## CsAsO2 (Pbcm)
r2SCAN+rVV10 results
density ρ: 4.64 g/cc
decomposition energy ΔEd (compound minus competing phases): -10 meV atom⁻¹
cohesive energy Ec: 4.06 eV atom⁻¹

## BiBr₆Li₃ (R3, #146)
r2SCAN, for one domain at 0 K results
absolute c-axis piezoelectric strain coefficient d33: 2.0 pC/N

## Cs₃S₁₀Sc₃Zr₂ (Cm, #8)
r2SCAN+rVV10 results
static dielectric constant: 15

## NaLiAu (Imma)
DFT (r2SCAN) results
density ρ: 6.46 g/cc
decomposition energy ΔEd (compound minus competing phases): 15 meV atom⁻¹
cohesive energy Ec: 2.39 eV atom⁻¹
total DOS at the Fermi energy: 0.30 per eV per atom